{"compound": "W(110), with half a layer of O in threefold hollows (2×1)", "system": "reaction HfCl4 → HfCl3* + Cl*, 1.13 nm² cell", "method": "rev-vdW-DF2//r²SCAN+rVV10", "remark": "not checked against measurements", "energy of the adsorbed products relative to the separated reactants [eV]": -1.89}
{"compound": "second transition state in the aqueous cleavage of the Ge-O bond of GeH3-OH by H3PO4", "system": "3 further explicit waters, etchant at 1 mol/L, associative path; at this point: Ge-O breaks and H transfer", "method": "ωB97M-V/SMD//B3LYP-D4", "WBI(Ge–O_leaving)": 0.21, "IAO charge on the central Ge atom [e]": 0.79, "IAO charge on the leaving O [e]": -0.72}
{"compound": "the gas-phase dissociation AlH3(AsH3)⁺ → AlH2(AsH3) + H⁺", "method": "ωB97M-V//ωB97X-D3(BJ)", "remark": "not checked against measurements", "ΔE_diss(0 K) [eV]": 7.99}
{"compound": "zinc-blende GeSi", "space_group": "F-43m", "system": "B on Si's site, ordered model, charge -1", "method": "HSE06 hybrid DFT", "onsite force constant Φii of the boron atom along any direction [eV/Å²]": 12.3}
{"compound": "diamond cubic Si", "space_group": "Fd-3m", "system": "Al on Si's site next to a vacancy of Si, net spin 2 μB at charge -1 and 1 μB at charge -2", "method": "HSE06 hybrid DFT", "remark": "the spin is unsure; it has rearranged away from the named sites", "(−/2−) double acceptor level above the valence band [eV]": 0.89, "(−/2−) double acceptor level below the conduction band [eV]": 0.25}
{"compound": "a (111) superlattice of perovskite SrTiO3 and SrHfO3", "system": "2 and 2 cation planes in turn, stress-free, space group Pc, pseudocubic axes a ≤ b ≤ c", "method": "DFT-LDA", "remark": "not checked against measurements; omits the quantum motion that keeps real SrTiO3 non-polar", "mean polar displacement Δ_Ti along a [angstrom]": 0.015, "average polar displacement of Ti along b [angstrom]": 0.006, "mean polar off-centring of titanium along the c axis [angstrom]": 0.006, "ionic polarization calculated from formal charges [μC cm⁻²]": 0.3}
{"compound": "amorphous oxide with a metal composition of In:Ga:Zn = 2:3:1", "system": "O atom (of a hydroxyl; neighbours Ga at 1.90 Å (which has 4 O), Ga at 1.98 Å (3 O); H at 1.003 Å; 1.0 Å from the defect) at interstitial H (charge -1; as a hydroxyl; nearest metals Ga at 2.5 Å, Ga at 2.7 Å, In at 2.8 Å, In at 3.0 Å and Ga at 3.2 Å)", "method": "HSE06 ΔSCF on r²SCAN geometries", "remark": "a learned potential made the glass; it may ionize in a larger cell; metals trap two of the electrons, and in HSE06 such forms are almost never as stable as charge +1; without the cell's charged background, about 0.2 eV higher per unit of positive charge", "O 1s chemical shift in binding energy, referenced to the average of all O sites in the defect-free film [eV]": 0.70}
{"compound": "neutral Mg atom interacting with a neutral W atom in vacuum", "system": "lowest electronic state found, the interaction energy over the bare nuclei's repulsion", "method": "scalar-relativistic r²SCAN", "remark": "not checked against measurements; lacks spin-orbit coupling, which matters here", "screening function φ(0.9 Å)": 0.0116, "screening function φ(1 Å)": 0.00849, "screening function φ(1.1 Å)": 0.00620, "screening function φ(1.2 Å)": 0.00446, "screening function φ(1.3 Å)": 0.00322, "screening function φ(1.4 Å)": 0.00236}
{"compound": "alpha-quartz SiO₂", "system": "O vacancy defect next to Ge incorporated on the Si sublattice, charge +1, spin 1/2, about C1 symmetry", "method": "r²SCAN on HSE06 geometries", "remark": "this charge is never the stable one", "total spin population on the Ge atoms [electrons]": 0.63, "total spin population on the O atoms [electrons]": 0.35, "total spin population on the Si atoms [electrons]": 0.02}
{"compound": "rhombohedral GeTe", "system": "interstitial Cr", "method": "r²SCAN+rVV10 with HSE06 band edges", "remark": "a lower state may be missing; a further charge may be stable; a charge may not be stable; this method missed its lab check", "q_max (stable charge states) [e]": 2}
{"compound": "amorphous Ga-Zn-O with Ga:Zn = 2:1", "system": "Ga atom (bonded to 4 O and 1 H; to 4 O without the defect; 2.13 Å from the defect) at interstitial H (charge -1; as H on metal; nearest metals Ga at 1.6 Å, Ga at 2.1 Å, Ga at 2.9 Å, Zn at 3.1 Å and Zn at 3.2 Å)", "method": "r2SCAN meta-GGA", "remark": "not checked against measurements; a learned potential made the glass; usually not the lowest form at this charge; includes a lasting rearrangement of the glass; without the cell's charged background, about 0.2 eV higher per unit of positive charge; with the core hole its sign may differ", "initial-state contribution to the Ga 1s binding energy shift from the average over Ga atoms in the defect-free film [eV]": -0.20, "initial-state contribution to the Ga 1s binding energy shift, referenced to the same atom with no defect present [eV]": -0.03}
{"compound": "low-density non-crystalline InGaZnO₄ (mass density 5.53 g/cm³)", "system": "O atom (neighbours In at 2.07 Å (which has 5 O), In at 2.13 Å (6 O), In at 2.18 Å (6 O); 2.93 Å from the defect) at an O vacancy (charge +1; the missing O was bonded to 3 In and 1 Ga; nearest metals Ga at 1.8 Å, In at 2.3 Å, In at 2.5 Å, In at 2.7 Å and Ga at 3.3 Å)", "method": "r2SCAN meta-GGA", "remark": "a learned potential made the glass; this form is never the stable one in HSE06", "local s spin magnetization inside the PAW sphere [electrons]": 0.007, "p-orbital spin population in the atom's PAW sphere [electrons]": 0.052}
{"compound": "a-Al₂O₃ (7.2 OH/nm²)", "system": "reaction Mo(CO)6 → Mo(CO)5* + CO at a full inhibitor layer of butylamine (bound by BuNH2 + OH* → C4H10N* + H2O; 3.6 per nm²), 1.11 nm² cell", "method": "optB88-vdW//r²SCAN+rVV10", "remark": "not checked against measurements; one patch of a glass that a learned potential made; the slab has a lower form", "energy of the adsorbed products relative to the separated reactants [eV]": 0.52}
{"compound": "bare Si(100), with buckled dimers (p(2×2)) versus amorphous SiO2 with 4.1 OH per nm²", "system": "initial uptake of SnCl4 with no inhibitor, precursor at 10 Pa", "method": "transition-state theory on HSE06-D3(BJ)//r²SCAN+rVV10 (no better than guessing on published processes)", "remark": "r2SCAN+rVV10 missed its lab check on sticking probabilities; first steps on ideal surfaces, not a film's selectivity; one patch of a glass that a learned potential made; the slab has a lower form; this approach missed its lab check on selectivity; uptake on SiO2 may be too low; uptake on bare Si may be too high", "log10 S at 250 °C (S being the uptake rate on bare Si divided by that on SiO₂)": 4.6, "log10 S at 400 °C (S being the uptake rate on bare Si divided by that on SiO₂)": 4.5, "log10 S at 550 °C (S being the uptake rate on bare Si divided by that on SiO₂)": 4.4}
{"compound": "gas-phase reaction SiH3(NiPr2) + HF → SiH2F(NiPr2) + H2", "method": "ωB97M(2)//PBE0-D3(BJ)", "remark": "not checked against measurements; the barrier from the reactants' complex may be much higher", "one-step barrier height in enthalpy at 298 K with respect to the free reactants [kJ mol⁻¹]": 105.0}
{"compound": "gas-phase dissociative electron attachment e⁻ + MoOCl(OEt) → MoOCl + OEt⁻", "method": "ωB97M-V//ωB97X-D3(BJ)", "remark": "not checked against measurements", "minimum energy thermochemically required for the reaction at 0 K [eV]": 2.52}
{"compound": "amorphous Ga2O3", "system": "O atom (bonded to 4 Ga; 3.09 Å from the defect) at an O vacancy holding one H (charge -1; as H on metal; the missing O was bonded to 3 Ga; nearest metals Ga at 1.7 Å, Ga at 1.8 Å, Ga at 2.5 Å, Ga at 3.0 Å and Ga at 3.7 Å)", "method": "r2SCAN meta-GGA", "remark": "such values missed their lab check; a learned potential made the glass; metals trap two of the electrons, and in HSE06 such forms are almost never as stable as charge +1", "¹⁷O quadrupolar coupling constant C_Q [MHz]": -3.21, "asymmetry ηQ of the quadrupole coupling tensor": 0.85}
{"compound": "gaseous ScFCl2", "system": "name: dichlorofluoroscandium", "method": "ωB97M-V//ωB97X-D3(BJ)", "weight of Sc-centered 3d orbitals in the relaxed anion's excess-electron orbital [%]": 55, "weight of Sc-centered 4s orbitals in the relaxed anion's excess-electron orbital [%]": 30, "fraction of the relaxed anion's excess-electron orbital outside the occupied free-atom shells [%]": 15, "rms radius of the anion orbital holding the extra electron after geometry relaxation [angstrom]": 1.7}
{"compound": "amorphous oxide with a metal composition of In:Ga:Zn = 4:2:3", "system": "In atom (bonded to 4 O at 2.04 to 2.10 Å), defect-free, quenched sample 6", "method": "r²SCAN with semicore states", "remark": "such values missed their lab check, which had only other elements; a learned potential made the glass", "¹¹⁵In quadrupolar coupling constant C_Q [MHz]": 178}
{"compound": "gas-phase reaction CH3CHCO → CH3CH + CO", "method": "a collision-limit estimate on ωB97M(2)//PBE0-D3(BJ) with Lindemann falloff", "remark": "not checked against measurements; the products need a change of spin", "log₁₀ kub (s⁻¹), upper bound at T = 300 °C and p(N₂) = 100 Pa": -10.9}
{"compound": "bare NiSi(010), in the setting Pnma, whose b is the shortest axis", "system": "(dimethylamino)trimethylsilane adsorbed, 1.13 nm² cell", "method": "optB88-vdW//r²SCAN+rVV10", "remark": "not checked against measurements; the slab has a lower form", "molecular ΔE_ads (negative for binding) [eV]": -1.33}
{"compound": "rutile GeO₂", "system": "N incorporated on the O sublattice, neutral, 1 unpaired electron, averaged over directions", "method": "PBEsol (partly with r²SCAN force constants) + T-matrix and Boltzmann transport", "remark": "the same calculation in r2SCAN missed its lab check; leaves out scattering by the defect's spin or reorientation", "defect density threshold for 10% suppression of κph at T = 300 K [per cm³]": 3.4e+20}
{"compound": "amorphous oxide with a metal composition of In:Ga:Zn = 1:1:2", "system": "O atom (bonded to 1 In, 1 Ga and 1 Zn; 3.00 Å from the defect) at an O vacancy holding one H (charge +1; as H on metal; the missing O was bonded to 1 Ga and 2 Zn; nearest metals Zn at 1.7 Å, Zn at 1.8 Å, Ga at 2.6 Å, Zn at 3.1 Å and Ga at 3.2 Å)", "method": "r2SCAN meta-GGA", "remark": "such values missed their lab check; a learned potential made the glass", "¹⁷O quadrupolar coupling constant C_Q [MHz]": 4.80, "asymmetry ηQ of the quadrupole coupling tensor": 0.58}
{"compound": "gaseous [InH2F]2", "method": "PBE0-D3(BJ)", "d(In-H), centre to ligand [angstrom]": 1.700, "d(In-F), centre to ligand [angstrom]": 2.139, "intrinsic atomic orbital charge on the central In [e]": 0.93, "QTAIM atomic charge q(In) at the central atom [e]": 1.43, "internuclear distance between the central atoms [angstrom]": 3.366}
{"compound": "c-BP", "system": "Y incorporated on the B sublattice", "method": "DD-RSH-CAM", "nearest-neighbor Y-P distance (charge state +2) [angstrom]": 2.42, "Y displacement from the ideal lattice site, charge state +2 [angstrom]": 0.86, "nearest-neighbor Y-P distance (charge state +1) [angstrom]": 2.44, "Y displacement from the ideal lattice site, charge state +1 [angstrom]": 0.84, "nearest-neighbor Y-P distance (charge state 0) [angstrom]": 2.48, "Y displacement from the ideal lattice site, charge state 0 [angstrom]": 0.84}
{"compound": "product adduct in the gas-phase ligand-exchange reaction of MoO₂Br₂ with Si₂H₆ to give MoH(O)₂Br and SiH₃SiH₂Br", "system": "singlet", "method": "ωB97X-D3(BJ)", "scissile Mo–Br bond distance [angstrom]": 3.02, "MBO of the Mo–Br bond that breaks in the reaction": 0.28, "scissile Si–H bond distance [angstrom]": 4.02, "MBO of the Si–H bond that breaks in the reaction": 0.00, "Mo-H bond distance (bond that forms during the reaction) [angstrom]": 1.70, "Mo-H Mayer bond order (bond formed by the reaction)": 0.94}
{"compound": "single W adatom on Ta(110) with Al in a quarter of its top layer", "method": "DFT (PBEsol)", "remark": "not checked against measurements; the added element's arrangement is assumed", "Ea for hopping along the fast-diffusion direction [eV]": 1.484, "energy barrier for the exchange mechanism with a surface atom [eV]": 1.450}
{"compound": "bare β-Si₃N₄(0001) surface", "system": "reaction Hf(NEtMe)4 → Hf(NEtMe)3* + NEtMe* (dissociative adsorption), 1.50 nm² cell", "method": "r²SCAN+rVV10", "zero-point vibrational energy (ZPVE) correction to the barrier height, measured from the adsorbed state [eV]": -0.03, "zero-point energy correction to the transition-state energy relative to the separated reactants [eV]": 0.04, "zero-point vibrational energy (ZPVE) correction to the adsorption energy of the reactant before it reacts [eV]": 0.06}
{"compound": "the gas-phase reaction WCl5 + Si(OCH3)(OSiH3)3 → W(OSi(OSiH3)3)Cl4 + CH3Cl", "system": "second reactant: a molecular model of a methoxy group; surface modeled: silica", "method": "transition-state theory with Eckart tunneling on ωB97M-V//ωB97X-D3(BJ)", "remark": "not checked against measurements; strong spin-orbit coupling is left out", "log10 rate constant (cm3 molecule-1 s-1, 100 °C, high-P limit)": -31.4, "log10 rate constant (cm3 molecule-1 s-1, 200 °C, high-P limit)": -28.2, "log10 rate constant (cm3 molecule-1 s-1, 300 °C, high-P limit)": -26.0, "log10 rate constant (cm3 molecule-1 s-1, 400 °C, high-P limit)": -24.4}
{"compound": "tetragonal NbAl₃", "space_group": "I4/mmm", "system": "interstitial H, under 1 bar of H2, if no compound forms", "method": "PBEsol on rescaled r²SCAN geometries", "remark": "not checked against measurements", "log₁₀ ceq (dissolved H atoms per host atom, T = 100 °C)": -8.2, "log₁₀ ceq (dissolved H atoms per host atom, T = 400 °C)": -6.1, "log₁₀ ceq (dissolved H atoms per host atom, T = 800 °C)": -5.2}
{"compound": "initially bare monoclinic HfO2(-111), then modified (O replaced by 2 Br: 0.8 per nm²)", "system": "recoil ejection of Br from the surface, kick along the outward normal to the Br atom, which has 2 Br-Hf bonds to the surface and lies 0.20 Å below the highest atom, 1.31 nm² cell at 0 K", "method": "r²SCAN molecular dynamics", "remark": "not checked against measurements", "estimated final outward KE of ejected Br following a recoil of 6.204 eV [eV]": 0.36, "estimated final outward KE of ejected Br following a recoil of 7.517 eV [eV]": 1.75}
{"compound": "Hf₂Si₂O₅N₂ (amorphous)", "system": "reaction Hf-N + HF → Hf-F + H-N of one molecule with one Hf-N bond, at one 2.33 Å bond picked for a low transition state, with the attacked Hf bonded to 3 N and 2 O, and the leaving N to 2 Si and 2 Hf at angles of 85°, 87° and 141° to the bond", "method": "PBE0-D3(BJ) on r²SCAN+rVV10 geometries", "remark": "the same calculation in r2SCAN+rVV10 missed its lab check on reaction energies; a learned potential made the glass; other bonds change too; the search is unsure in glasses with a metal; the molecule falls apart with no barrier; the attacked bond doesn't fully break", "reaction energy relative to the gas-phase molecule and the pristine glass (negative = exothermic) [eV]": -1.34}